Simulation summary

formula; space group; method; result
Ir2WTi3; Cmmm; r2SCAN meta-GGA; "unscreened free-electron (Drude) plasma energy 3.23 eV; minimum unscreened plasma energy over polarizations 2.96 eV; ħω of the lowest plasmon 12.05 eV; solar absorptance of an opaque sample 39 %; luminous transmittance of a 10 nm thick film 11 %; hyperbolic bandwidth 0.00 eV"
In6HfLa; P4/mmm; r2SCAN meta-GGA; "unscreened free-electron (Drude) plasma energy 5.04 eV; minimum unscreened plasma energy over polarizations 4.90 eV; ħω of the lowest plasmon 12.17 eV; localised surface plasmon Q factor (−ε1/ε2) for 633 nm light 0.38; solar absorptance of an opaque sample 31 %; luminous transmittance of a 10 nm thick film 18 %"
VCoIrZn; F-43m; r2SCAN meta-GGA; "unscreened free-electron (Drude) plasma energy 2.42 eV; ħω of the lowest plasmon 15.85 eV; solar absorptance of an opaque sample 42 %; luminous transmittance of a 10 nm thick film 9 %; mean interband ε″ (800–2500 nm) 32"
Cr2InS4; Fd-3m; r2SCAN meta-GGA; "unscreened free-electron (Drude) plasma energy 2.26 eV; ħω of the lowest plasmon 1.25 eV; photon-energy span of the clear window above the plasmon 0.00 eV; solar absorptance of an opaque sample 70 %; luminous transmittance of a 10 nm thick film 67 %; mean interband ε″ (800–2500 nm) 7.9"
Pd5AuZn6; Cmmm; r2SCAN meta-GGA; "unscreened free-electron (Drude) plasma energy 7.18 eV; minimum unscreened plasma energy over polarizations 6.17 eV; localised surface plasmon Q factor (−ε1/ε2) for 633 nm light 0.98; solar absorptance of an opaque sample 30 %; luminous transmittance of a 10 nm thick film 43 %; hyperbolic bandwidth 0.00 eV"
V2NbSi6; C222; r2SCAN meta-GGA; "unscreened free-electron (Drude) plasma energy 2.95 eV; minimum unscreened plasma energy over polarizations 2.57 eV; ħω of the lowest plasmon 20.78 eV; solar absorptance of an opaque sample 51 %; luminous transmittance of a 10 nm thick film 19 %; hyperbolic bandwidth 0.00 eV"
In2Hf; Cmcm; r2SCAN meta-GGA; "unscreened free-electron (Drude) plasma energy 4.17 eV; minimum unscreened plasma energy over polarizations 3.75 eV; ħω of the lowest plasmon 12.94 eV; solar absorptance of an opaque sample 42 %; luminous transmittance of a 10 nm thick film 18 %; hyperbolic bandwidth 0.00 eV"
GaSc2P; Cmcm; r2SCAN meta-GGA; "unscreened free-electron (Drude) plasma energy 3.10 eV; minimum unscreened plasma energy over polarizations 1.51 eV; ħω of the lowest plasmon 16.17 eV; solar absorptance of an opaque sample 54 %; luminous transmittance of a 10 nm thick film 27 %; hyperbolic bandwidth 0.43 eV"
Ru2HfGa; Fm-3m; r2SCAN meta-GGA; "unscreened free-electron (Drude) plasma energy 4.60 eV; ħω of the lowest plasmon 15.26 eV; solar absorptance of an opaque sample 49 %; luminous transmittance of a 10 nm thick film 21 %; mean interband ε″ (800–2500 nm) 16"
Sc2Pd9Pt; P4/mmm; r2SCAN meta-GGA; "unscreened free-electron (Drude) plasma energy 3.76 eV; minimum unscreened plasma energy over polarizations 2.50 eV; ħω of the lowest plasmon 8.69 eV; solar absorptance of an opaque sample 39 %; luminous transmittance of a 10 nm thick film 20 %; hyperbolic bandwidth 0.00 eV"
RhNi3Ca2Ge4; P-4m2; r2SCAN meta-GGA; "unscreened free-electron (Drude) plasma energy 4.31 eV; minimum unscreened plasma energy over polarizations 2.90 eV; ħω of the lowest plasmon 15.80 eV; localised surface plasmon Q factor (−ε1/ε2) for 633 nm light 0.56; solar absorptance of an opaque sample 37 %; luminous transmittance of a 10 nm thick film 36 %"
Co2MnHf; Fm-3m; r2SCAN meta-GGA; "unscreened free-electron (Drude) plasma energy 4.40 eV; ħω of the lowest plasmon 9.70 eV; solar absorptance of an opaque sample 49 %; luminous transmittance of a 10 nm thick film 21 %; mean interband ε″ (800–2500 nm) 12"
Ba3Pt3Sn; Cmcm; r2SCAN meta-GGA; "unscreened free-electron (Drude) plasma energy 2.88 eV; minimum unscreened plasma energy over polarizations 1.22 eV; ħω of the lowest plasmon 10.26 eV; solar absorptance of an opaque sample 50 %; luminous transmittance of a 10 nm thick film 36 %; hyperbolic bandwidth 0.00 eV"
Sn4PtIrCa2; Amm2; r2SCAN meta-GGA; "unscreened free-electron (Drude) plasma energy 4.04 eV; minimum unscreened plasma energy over polarizations 3.69 eV; ħω of the lowest plasmon 13.64 eV; solar absorptance of an opaque sample 46 %; luminous transmittance of a 10 nm thick film 26 %; hyperbolic bandwidth 0.00 eV"
Sn4Al; P2/c; r2SCAN meta-GGA; "unscreened free-electron (Drude) plasma energy 6.36 eV; minimum unscreened plasma energy over polarizations 5.82 eV; ħω of the lowest plasmon 13.60 eV; localised surface plasmon Q factor (−ε1/ε2) for 633 nm light 1.3; solar absorptance of an opaque sample 17 %; luminous transmittance of a 10 nm thick film 13 %"
HfGaS; P4/nmm; r2SCAN meta-GGA; "unscreened free-electron (Drude) plasma energy 4.89 eV; minimum unscreened plasma energy over polarizations 1.38 eV; ħω of the lowest plasmon 19.65 eV; solar absorptance of an opaque sample 50 %; luminous transmittance of a 10 nm thick film 37 %; hyperbolic bandwidth 0.39 eV"
Sn3ZnHf5; P63/mcm; r2SCAN meta-GGA; "unscreened free-electron (Drude) plasma energy 3.05 eV; minimum unscreened plasma energy over polarizations 2.15 eV; ħω of the lowest plasmon 16.87 eV; solar absorptance of an opaque sample 48 %; luminous transmittance of a 10 nm thick film 25 %; hyperbolic bandwidth 0.00 eV"
Ga5Cu2La5; C2/m; r2SCAN meta-GGA; "unscreened free-electron (Drude) plasma energy 2.58 eV; minimum unscreened plasma energy over polarizations 1.91 eV; ħω of the lowest plasmon 12.58 eV; localised surface plasmon Q factor (−ε1/ε2) for 633 nm light 0.18; solar absorptance of an opaque sample 41 %; luminous transmittance of a 10 nm thick film 29 %"
SrPt2Sn2; C2/m; r2SCAN meta-GGA; "unscreened free-electron (Drude) plasma energy 4.50 eV; minimum unscreened plasma energy over polarizations 4.25 eV; ħω of the lowest plasmon 12.61 eV; localised surface plasmon Q factor (−ε1/ε2) for 633 nm light 0.31; solar absorptance of an opaque sample 43 %; luminous transmittance of a 10 nm thick film 35 %"
AlMg5La6; Cmmm; r2SCAN meta-GGA; "unscreened free-electron (Drude) plasma energy 2.42 eV; minimum unscreened plasma energy over polarizations 2.05 eV; ħω of the lowest plasmon 10.78 eV; localised surface plasmon Q factor (−ε1/ε2) for 633 nm light 0.39; solar absorptance of an opaque sample 40 %; luminous transmittance of a 10 nm thick film 26 %"
Ga2Mg3; P4/mbm; r2SCAN meta-GGA; "unscreened free-electron (Drude) plasma energy 6.98 eV; minimum unscreened plasma energy over polarizations 5.51 eV; ħω of the lowest plasmon 12.80 eV; localised surface plasmon Q factor (−ε1/ε2) for 633 nm light 0.99; solar absorptance of an opaque sample 21 %; luminous transmittance of a 10 nm thick film 16 %"
AlNi2Si; P21; r2SCAN meta-GGA; "unscreened free-electron (Drude) plasma energy 4.20 eV; minimum unscreened plasma energy over polarizations 4.00 eV; ħω of the lowest plasmon 20.34 eV; solar absorptance of an opaque sample 48 %; luminous transmittance of a 10 nm thick film 19 %; hyperbolic bandwidth 0.00 eV"
NiPSe; P213; r2SCAN meta-GGA; "unscreened free-electron (Drude) plasma energy 3.59 eV; ħω of the lowest plasmon 21.36 eV; solar absorptance of an opaque sample 48 %; luminous transmittance of a 10 nm thick film 24 %; mean interband ε″ (800–2500 nm) 24"
La6NSe3S2; C2/m; r2SCAN+rVV10; "unscreened free-electron (Drude) plasma energy 2.93 eV; minimum unscreened plasma energy over polarizations 2.29 eV; ħω of the lowest plasmon 2.10 eV; photon-energy span of the clear window above the plasmon 0.00 eV; localised surface plasmon Q factor (−ε1/ε2) for 633 nm light 0.53; solar absorptance of an opaque sample 49 %"
Rh2Mg4Y; P42/mnm; r2SCAN meta-GGA; "unscreened free-electron (Drude) plasma energy 4.39 eV; minimum unscreened plasma energy over polarizations 4.15 eV; ħω of the lowest plasmon 10.92 eV; localised surface plasmon Q factor (−ε1/ε2) for 633 nm light 0.56; solar absorptance of an opaque sample 34 %; luminous transmittance of a 10 nm thick film 27 %"
Mg2Pd3Ga2; C2/m; r2SCAN meta-GGA; "unscreened free-electron (Drude) plasma energy 5.96 eV; minimum unscreened plasma energy over polarizations 5.30 eV; ħω of the lowest plasmon 13.01 eV; localised surface plasmon Q factor (−ε1/ε2) for 633 nm light 0.67; solar absorptance of an opaque sample 34 %; luminous transmittance of a 10 nm thick film 34 %"
Zn5Ni6La3; Immm; r2SCAN meta-GGA; "unscreened free-electron (Drude) plasma energy 3.11 eV; minimum unscreened plasma energy over polarizations 2.40 eV; ħω of the lowest plasmon 12.91 eV; localised surface plasmon Q factor (−ε1/ε2) for 633 nm light 0.11; solar absorptance of an opaque sample 39 %; luminous transmittance of a 10 nm thick film 22 %"
Rh3NiLa2As4; P-4m2; r2SCAN meta-GGA; "unscreened free-electron (Drude) plasma energy 3.44 eV; minimum unscreened plasma energy over polarizations 2.24 eV; ħω of the lowest plasmon 16.28 eV; solar absorptance of an opaque sample 46 %; luminous transmittance of a 10 nm thick film 36 %; hyperbolic bandwidth 0.00 eV"
Ir4CoSc5; P4/mmm; r2SCAN meta-GGA; "unscreened free-electron (Drude) plasma energy 4.01 eV; minimum unscreened plasma energy over polarizations 3.59 eV; ħω of the lowest plasmon 12.89 eV; localised surface plasmon Q factor (−ε1/ε2) for 633 nm light 0.57; solar absorptance of an opaque sample 40 %; luminous transmittance of a 10 nm thick film 38 %"
Ca3InGa3; C2/m; r2SCAN meta-GGA; "unscreened free-electron (Drude) plasma energy 2.94 eV; minimum unscreened plasma energy over polarizations 2.53 eV; ħω of the lowest plasmon 12.15 eV; localised surface plasmon Q factor (−ε1/ε2) for 633 nm light 0.03; solar absorptance of an opaque sample 45 %; luminous transmittance of a 10 nm thick film 25 %"
Mg7La2; R-3m; r2SCAN meta-GGA; "unscreened free-electron (Drude) plasma energy 2.77 eV; minimum unscreened plasma energy over polarizations 2.66 eV; ħω of the lowest plasmon 10.45 eV; localised surface plasmon Q factor (−ε1/ε2) for 633 nm light 0.69; solar absorptance of an opaque sample 33 %; luminous transmittance of a 10 nm thick film 29 %"
W3Ta; R-3m; r2SCAN meta-GGA; "unscreened free-electron (Drude) plasma energy 6.54 eV; minimum unscreened plasma energy over polarizations 6.34 eV; localised surface plasmon Q factor (−ε1/ε2) for 633 nm light 0.12; solar absorptance of an opaque sample 37 %; luminous transmittance of a 10 nm thick film 20 %; hyperbolic bandwidth 0.00 eV"